DFT results

Tl3In2P3S3 in Pmm2
functional: PBEsol+D3(BJ)
remark: doubtful: it includes the strain energy of another functional's geometry
mixing enthalpy with respect to Pmm2 In5P3S3 and Pmm2 Tl5P3S3: 8.942 meV per atom